First-principles data

Within GGA-PBEsol, D022 TiAl3 (space group I4/mmm) (at 6 GPa) is found to have a bulk modulus of 135 GPa. In the lab, TiAl3 (tI8, I4/mmm) at ambient pressure shows a bulk modulus of 105.6 GPa (polycrystal, average of single-crystal constants).
N4WZr3 (space group Pm-3m) was studied in PET-OMat-S (machine-learned potential), where its bulk modulus equals 263 GPa.